First-principles data

## tungstenite (S2W) (No. 194)
r2SCAN+rVV10, quasi-harmonic to first order results
c-axis CTE at 300 K (r2SCAN): 7.4 ×10⁻⁶ K⁻¹

## hexagonal ErGaO3
r2SCAN, quasi-harmonic to first order results
c-axis CTE at 300 K (r2SCAN): -0.1 ×10⁻⁶ K⁻¹

## Ca3O12Sn4Sr (No. 6)
r2SCAN, quasi-harmonic to first order results
c-axis CTE at 300 K (r2SCAN): 1.4 ×10⁻⁶ K⁻¹

## Hf2O3Zr (No. 189)
r2SCAN, quasi-harmonic to first order results
c-axis CTE at 300 K (r2SCAN): 9.5 ×10⁻⁶ K⁻¹

## GeSi2 (No. 166)
r2SCAN, quasi-harmonic to first order results
c-axis CTE at 300 K (r2SCAN): 4.1 ×10⁻⁶ K⁻¹

## perovskite O3PrSc
r2SCAN, quasi-harmonic to first order results
c-axis CTE at 300 K (r2SCAN): 9.8 ×10⁻⁶ K⁻¹